At the rev-vdW-DF2//r²SCAN+rVV10 level, the reaction O-H* + Sn(NMe2)4 → O-Sn(NMe2)3* + HNMe2 (first ligand exchange) on hydroxylated monoclinic HfO2(001), with 7.6 bridging OH per nm² (1.06 nm² cell) (remark: r2SCAN+rVV10 missed its lab check on barriers; a barrierless path may exist) shows an overall kinetic barrier for reaction and desorption (largest cumulative climb between any state and a later one) of 0.57 eV.
At the rev-vdW-DF2 level, subsurface H migration toward the (111) surface of Al (2.0 H nm⁻², initial state: lowest-energy site 2.15–4.3 Å deep, final state: lowest-energy site ≤ 2.15 Å deep) shows an overall activation energy (no ZPE) of 0.32 eV, a barrier zero-point correction ΔZPE of -0.03 eV and a pre-exp. factor (300 °C) of 9.7e+12 s⁻¹.
At the r²SCAN+rVV10 on rescaled rev-vdW-DF2 geometries level, subsurface H migration toward the (100) surface of Cu (1.7 H nm⁻², initial state: lowest-energy site 2.15–4.3 Å deep, final state: lowest-energy site ≤ 2.15 Å deep) shows an overall activation energy (no ZPE) of 0.44 eV.
At the rev-vdW-DF2 level, diffusion of subsurface O toward the Al/Sc-terminated Al₃Sc(111) surface (4.6 O/nm² adlayer (4/cell), weakest-bound atom, 2.15–4.3 Å deep → subsurface ≤ 2.15 Å deep, most stable site of each range, rest on the surface) (remark: not checked against measurements; a lower route may have been missed) shows an overall activation energy (no ZPE) of 0.30 eV, a barrier zero-point correction ΔZPE of -0.02 eV and a pre-exp. factor (300 °C) of 7.4e+12 s⁻¹.
According to rev-vdW-DF2, outward N diffusion at RuAl(100) (Al-terminated) (θ_N = 1.4 nm⁻², IS: lowest subsurface minimum at depth ≤ 2.15 Å, FS: lowest on-surface minimum) (remark: not checked against measurements) has an overall activation energy (no ZPE) of 0.97 eV, a barrier zero-point correction ΔZPE of -0.04 eV and a pre-exp. factor (300 °C) of 1e+13 s⁻¹.
According to RPBE//r²SCAN+rVV10, the etch step *WOCl + *Cl → WOCl2(g) (the W is an adatom, and takes Cl from the terrace) on W(110) + 5.3 Cl nm⁻² (terrace) (1.13 nm² supercell) (remark: not checked against measurements; the open-shell product is less sure) has an overall barrier height with desorption, max(E_j − E_i) for state j after state i of 3.42 eV.
According to rev-vdW-DF2, diffusion of subsurface N toward the Al/Ir-terminated IrAl(110) surface (2.0 N nm⁻², initial state: lowest-energy site 2.15–4.3 Å deep, final state: lowest-energy site ≤ 2.15 Å deep) (remark: not checked against measurements; a whole plane shifted sideways, so it may depend on the slab's size) has an overall activation energy (no ZPE) of 0.32 eV, a barrier zero-point correction ΔZPE of -0.03 eV and a pre-exp. factor (300 °C) of 8.4e+12 s⁻¹.
At the r²SCAN+rVV10 on rescaled rev-vdW-DF2 geometries level, H diffusion into the Al-terminated Al₃Ta(110) surface (most weakly bound H adatom at a coverage of 10.0 atoms/nm² (7 per cell), the rest remaining adsorbed, from its most stable surface site to its most stable subsurface site within 2.15 Å of the surface) (remark: not checked against measurements) shows an overall activation energy (no ZPE) of 1.03 eV.
At the rev-vdW-DF2//r²SCAN+rVV10 level, the etch step (*Si)2(*SiF)Si• + CF3I(g) → (*Si)2(*SiF)SiI + CF3(g) (the dangling bond taking I from CF3I) on (100) silicon with a 2×1 dimer reconstruction and every dimer atom singly F-terminated (cell area 1.18 nm²) (remark: r2SCAN+rVV10 missed its lab check on barriers; no saddle was found; semilocal DFT tends to lower or remove radicals' barriers) shows an overall barrier height (greatest energy of any state above any preceding one, desorption steps included) of 0.13 eV.
At the rev-vdW-DF2//r²SCAN+rVV10 level, the etch step (*O)3SiF + HF(g) + iPrOH(g) → (*O)2SiF2 + *OH + CH3(CH(CH3)(OH))(g) (HF breaking the Si-O back bond, with iPrOH as the proton's relay) on α-cristobalite SiO2(101) with 4.9 single silanols per nm² (1.63 nm² cell) (remark: r2SCAN+rVV10 missed its lab check on barriers; a better way to the gas may need less; a higher saddle may lie on the way; a lower path may exist) shows an overall barrier height (greatest energy of any state above any preceding one, desorption steps included) of 1.53 eV.
According to rev-vdW-DF2, subsurface H migration toward the (0001) surface of Ru (1.7 H nm⁻², initial state: lowest-energy site 2.15–4.3 Å deep, final state: lowest-energy site ≤ 2.15 Å deep) has an overall activation energy (no ZPE) of 0.65 eV, a barrier zero-point correction ΔZPE of 0.05 eV and a pre-exp. factor (300 °C) of 9e+12 s⁻¹.
At the RPBE on rescaled rev-vdW-DF2 geometries level, subsurface C migration toward the (100) surface of Ir (θ_C = 1.7 nm⁻², IS: lowest subsurface minimum at depth ≤ 2.15 Å, FS: lowest on-surface minimum) (remark: the real surface reconstructs, unlike this one) shows an overall activation energy (no ZPE) of 0.09 eV.
According to r²SCAN+rVV10 on rescaled rev-vdW-DF2 geometries, subsurface N migration toward the (110) surface of Mo (5.3 N/nm² adlayer (3/cell), weakest-bound atom, 2.15–4.3 Å deep → subsurface ≤ 2.15 Å deep, most stable site of each range, rest on the surface) (remark: not checked against measurements) has an overall activation energy (no ZPE) of 1.41 eV.
At the BEEF-vdW on rescaled rev-vdW-DF2 geometries level, N penetration into Rh(111) (N coverage 5.3 nm⁻² (3 per cell), least strongly bound atom, lowest-energy subsurface site at depth ≤ 2.15 Å → lowest-energy site at depth 2.15–4.3 Å, others stay on the surface) (remark: not checked against measurements) shows an overall activation energy (no ZPE) of 1.92 eV.
According to rev-vdW-DF2//r²SCAN+rVV10, the reaction Ge2H6(g) + Cl* → GeH3* + GeH3Cl(g) (exchange with a surface group; the two bonds swap partners) at a surface Ge atom next to Ge on Si(001)-(2×1)-Cl surface (2.36 nm² supercell) (remark: not checked against measurements; includes a rearrangement after desorption) has an overall kinetic barrier for reaction and desorption (largest cumulative climb between any state and a later one) of 1.98 eV.
According to HSE06-D3(BJ)//r²SCAN+rVV10, the reaction 2 N (adatoms) → N2(g) (desorption of a group V dimer) at two adatoms in neighbouring hollows (bare N and bare N) on clean AlN(0001) with N adatoms (not counting the cost of moving one adatom there from the 2×2 pattern, 1.00 nm² cell) (remark: not checked against measurements; the products lie above the transition state; the saddle covers only part of the step) has an overall kinetic barrier for reaction and desorption (largest cumulative climb between any state and a later one) of 3.68 eV.